low-density a-InGaZnO4 (ρ = 5.53 g/cm³), In atom (neighbours O at 2.08, 2.09, 2.12, 2.14 and 2.19 Å; nearest metal Zn at 3.08 Å; 6.31 Å from the defect) at an O vacancy (charge +1; the missing O was bonded to 1 Ga and 2 Zn; nearest metals Ga at 1.8 Å, Zn at 1.9 Å, Zn at 2.2 Å, Zn at 3.2 Å and Zn at 3.5 Å) / HSE06 on r²SCAN geometries (remark: not checked against measurements; a learned potential made the glass; this method's Ga and In couplings were 30 to 70% too small in two measured radicals; the isotropic part lacks core polarization; this form is never the stable one in HSE06) / isotropic hyperfine constant A_iso of ¹¹⁵In 75.1 MHz / ¹¹⁵In hyperfine interaction along the principal axis of weakest coupling 71.3 MHz / principal hyperfine parameter Aii of ¹¹⁵In (second largest in magnitude) 71.7 MHz / principal ¹¹⁵In hyperfine coupling constant of greatest magnitude 82.2 MHz